## Na3Ac2NpTe6 [No. 12]
r2SCAN+rVV10 results
field gradient Vzz (Ac): 3.77 ×10²¹ V/m²
field gradient's asymmetry (Ac): 0.44

## ordered RbCuSe0.5S0.5 [No. 38]
hybrid DFT (HSE06) results
calculated least direct gap: 2.65 eV
calculated band gap with spin-orbit coupling: 2.62 eV

## MgAg3Au4 [I4/mmm]
DFT (r2SCAN) results
electrons per atom (filled shells, Ag 4d): 9.9
band centre from the Fermi level (filled shells, Ag 4d): -4.77 eV
electrons per atom (filled shells, Au 5d): 9.8
band centre from the Fermi level (filled shells, Au 5d): -4.56 eV

## Tb3MnB7 [No. 63]
DFT (r2SCAN) results
field gradient Vzz (Mn): 5.22 ×10²¹ V/m²
field gradient's asymmetry (Mn): 0.08
quadrupole coupling size (Mn): 41.7 MHz
highest NQR line (Mn): 12.5 MHz

## C2H8Br2N2Zn [No. 46]
r2SCAN+rVV10 shifted to the HSE06 gap results
refractive index at 589 nm (along a): 1.73
refractive index at 589 nm (along b): 1.79
refractive index at 589 nm (along c): 1.76

## Co2RhBr8 [No. 12]
r2SCAN+U+rVV10 results
formation energy: -0.46 eV per atom

## NaGaTeSe [No. 9]
r2SCAN+rVV10 results
mean electron effective mass: 0.25 electron masses

## PdTi2S6 [No. 2]
r2SCAN+rVV10 results
gap slope with pressure: -5.3 meV/GPa
calculated gap slope with log volume: 0.14 eV
calculated least direct gap slope with log volume: 0.52 eV
hydrostatic bulk modulus: 26.7 GPa

## Mg8CoAg2 [No. 71]
DFT (r2SCAN) results
electrons per atom (filled shells, Co 3d): 8.0
band centre from the Fermi level (filled shells, Co 3d): -2.17 eV
electrons per atom (filled shells, Ag 4d): 9.9
band centre from the Fermi level (filled shells, Ag 4d): -5.54 eV

## Y2Pd6Sb3 [No. 189]
DFT (r2SCAN) results
absorption of a small sphere in water (400 to 700 nm): 20 μm²/μm³
absorption of a small sphere in water (700 to 1350 nm): 5.6 μm²/μm³

## BaSrY4Cu2O10 [Pmc21]
r2SCAN+U results
electrons per atom (filled shells, Ba 5p): 5.9
band centre from the valence band top (filled shells, Ba 5p): -10.97 eV
electrons per atom (filled shells, Y 4d): 1.3
band centre from the valence band top (filled shells, Y 4d): -2.68 eV
electrons per atom (filled shells, Cu 3d): 9.2
band centre from the valence band top (filled shells, Cu 3d): -3.51 eV

## LaZn2As2 [No. 164]
DFT (r2SCAN) results
remark: metallic, and in good metals electrons carry most of the heat
electronic thermal conductivity by Wiedemann Franz at 300 K: 12 W/(m K)
bulk over shear modulus: 2.29
longitudinal sound speed: 4.30 km/s
transverse sound speed: 2.26 km/s
mean sound speed: 2.53 km/s
Debye temperature: 268 K
minimum lattice thermal conductivity: 0.62 W/(m K)

## KAg2CrCl6 [R3]
r2SCAN+U+rVV10 results
nearest neighbours (Cr–Cl): 2.35 Å
nearest neighbours (Ag–Cl): 2.65 Å
nearest neighbours (K–Cl): 2.97 Å

## BaFe2CmO5 [P4/mmm]
hybrid DFT (HSE06) results
sizes of the largest moments within atomic spheres (Cm): 6.55 μB
sizes of the largest moments within atomic spheres (Fe): 3.76 μB

## Gd3OsO7 [Amm2]
DFT (r2SCAN) results
electrons per atom (filled shells, Gd 5d): 1.2
band centre from the valence band top (filled shells, Gd 5d): -3.57 eV
electrons per atom (filled shells, Gd 4f): 7.1
band centre from the valence band top (filled shells, Gd 4f): -3.33 eV
electrons per atom (filled shells, Os 5d): 5.2
band centre from the valence band top (filled shells, Os 5d): -4.39 eV

## Sc5PSe4 [I4/m]
DFT (r2SCAN) results
elastic constant (C16): 11.5 GPa

## Mg3Ag2In3 [No. 155]
DFT (r2SCAN) results
interband ε2 (0.5 eV): 126
interband ε2 (0.75 eV): 99
interband ε2 (1 eV): 68
interband ε2 (1.25 eV): 40
interband ε2 (1.5 eV): 32
interband ε2 (2 eV): 32

## ScMgGaAl [No. 47]
DFT (r2SCAN) results
interband ε2 (0.5 eV): 25
interband ε2 (0.75 eV): 21
interband ε2 (1 eV): 18
interband ε2 (1.25 eV): 17
interband ε2 (1.5 eV): 25
interband ε2 (2 eV): 29

## rhombohedral iron(III) fluoride
GW (G0W0@r2SCAN) results
calculated band gap: 5.55 eV

## Ga3Al13 [Amm2]
DFT (r2SCAN) results
unscreened plasma energy of free electrons: 10.52 eV
least unscreened plasma energy over polarisations: 10.29 eV
lowest plasmon: 15.35 eV
plasmonic quality −ε1/ε2 at 633 nm: 1.9
sunlight absorbed by an opaque piece: 9 %
daylight through a 10 nm film: 7 %

## Ce2Co5B2 [P63/mmc]
DFT (r2SCAN) results
net magnetic moment: 0.00 μB per atom

## HoZn3P3 [No. 194]
DFT (r2SCAN) results
electron mass (in the ab plane): 0.35 m_e
electron mass (along c): 2.5 m_e

## Ca2La3Si3O13 [No. 176]
r2SCAN shifted to the HSE06 gap results
calculated onset above band gap: 0.00 eV
onset of direct absorption at 10 per μm: 2.13 eV
direct absorption at 589 nm: 8.6 per μm
efficiency of an ideal solar cell 0.5 μm thick by direct absorption: 31.8 %

## Ti3Cu4Zn [No. 123]
DFT (r2SCAN) results
shear modulus: 49.6 GPa
Young's modulus: 133 GPa
Poisson ratio: 0.34
density: 6.97 g/cm³
hydrostatic bulk modulus: 138 GPa
universal anisotropy index: 2.3